{"formula": "inverse spinel Ga2NiO4", "sg": "Imma, orthorhombic", "case": "nitrogen dopant on an oxygen site (N_O) (next to 3 Ga and 1 Ni), 1/16 substitution", "xc": "r²SCAN+rVV10", "remark": "not the ground state", "substitution energy [eV]": 3.82}
{"formula": "β-Y2Si2O7", "case": "titanium dopant on a silicon site (Ti_Si), 1/6 substitution", "xc": "DFT-PBEsol", "substitution energy [eV]": -0.32}
{"formula": "Zr5Te4", "sg": "I4/m", "case": "Ca substituting for Zr (12-fold site), 1 in 15", "xc": "PET-OMAD-S (machine-learned potential)", "substitution energy [eV]": 1.14}
{"formula": "TaSi2", "sg": "P3212, trigonal", "case": "antimony dopant on a tantalum site (Sb_Ta), 1/9 substitution", "xc": "vdW-DF3-opt2", "remark": "doubtful: it includes the strain energy of another functional's geometry", "substitution energy [eV]": 5.38}